At the DFT-r2SCAN level, monoclinic La2CuGaO6 [C2/m] shows a density of 7.18 g/cm3 and a cohesive energy (E_coh) of 5.74 eV/atom. According to r²SCAN+rVV10, NaBa2OsO6 [Fm-3m] has a density of 6.95 g/cm3, an E_compound − E_competing phases of -85 meV/atom, a cohesive energy (E_coh) of 5.39 eV/atom and a total density of states (TDOS) at EF of 0.37 per eV per atom. According to r²SCAN+rVV10, Cs3Sb2I9 [P-3m1] has a density of 4.69 g/cm3, an E_compound − E_competing phases of -46 meV/atom and a cohesive energy (E_coh) of 2.53 eV/atom. According to DFT-r2SCAN, Li2PtP [P63/mmc] has a density of 6.91 g/cm3, a cohesive energy (E_coh) of 3.85 eV/atom and a total density of states (TDOS) at EF of 0.33 per eV per atom. According to r²SCAN+U, Ba6Cr5SiO16 [Imm2] has a density of 5.42 g/cm3 and an E_compound − E_competing phases of 56 meV/atom. According to DFT-r2SCAN, Ac2HfTiO6 [P21/c] has a density of 9.16 g/cm3, an E_compound − E_competing phases of 66 meV/atom and a cohesive energy (E_coh) of 7.02 eV/atom. According to DFT-PBE, rhombohedral Al3CrO6 [R3] has a density of 4.20 g/cm3, an E_compound − E_competing phases of 27 meV/atom and a cohesive energy (E_coh) of 6.02 eV/atom. At the r²SCAN+rVV10 level, tetragonal lithium nitridoferrate(III) [I-42d] shows a density of 3.24 g/cm3 and a cohesive energy (E_coh) of 3.79 eV/atom.